DFT results

With r2SCAN+rVV10, we obtain for trigonal CsAgPdCl6 (P312, #149) an electron effective mass of 6.60 m_e. With DFT (r2SCAN), we obtain for monoclinic Rb2H2P2O6·2H2O (P2_1/c, #14) an electron effective mass of 0.90 m_e. With DFT (r2SCAN), we obtain for monoclinic Ge(PO4)(OH) (P2_1/c, #14) an electron effective mass of 0.49 m_e. With DFT (r2SCAN), we obtain for rhombohedral Ba2CrTaS6 (R-3m, #166) an electron effective mass of 0.88 m_e. Calculations on cubic Rb2NaScBr6 (Fm-3m, #225) with r2SCAN+rVV10 yield an electron effective mass of 3.40 m_e. Calculations on monoclinic Na5BiO5 (C2/m, #12) with DFT (r2SCAN) yield an electron effective mass of 0.44 m_e. Calculations on triclinic (C6H8N2)(C6Br2F4) (P-1, #2) with r2SCAN+rVV10 yield an electron effective mass of 3.00 m_e. Calculations on CsRb2LiO2 (Pnnm) with r2SCAN+rVV10 yield an electron effective mass of 0.40 m_e.